Cs3Ag2Pb2Cl9 (Cmce) / r2SCAN / energy above competing phases 16 meV/atom